Crystal & Symmetry & Method & Result \\
\hline
Ga1 Ir1 Ni1 Zn1 & R3m, #160 & DFT-r2SCAN & net moment 0.00 μB/atom \\
LiSrCa3C6N3 & R3m & DFT-r2SCAN & energy of formation -0.59 eV/atom \\
AgAsTeO6 & R3 & DFT-r2SCAN & computed band gap 1.23 eV \\
Rb2Cd2O3 & P21/c & r2SCAN+rVV10 & computed least direct gap 1.08 eV \\
Cs2 F6 Fe1 Na1 & Fm-3m, #225 & r2SCAN+U & net moment 0.00 μB/atom \\
Au1 Ca1 Pb1 & F-43m, #216 & DFT-r2SCAN & density 8.94 g/cm³; cohesive energy 3.43 eV/atom; states at Fermi level 0.675 per eV per atom \\
KAsF6 (potassium hexafluoroarsenate(V)) & R-3, #148 & r2SCAN+rVV10 & bulk modulus 27 GPa \\
As1 Ir1 Yb1 & P-62m, #189 & DFT-r2SCAN & computed band gap 0.00 eV \\